First-principles data

GeBiSbS₄, 2D form / DFT-PBE (remark: doubtful) / EA: 5.81 eV